In2AlAsSb2 (I-4m2, #119) by PET-MAD-S 1.6 (machine-learned potential) => cell volume per atom 30.9 Å³ per atom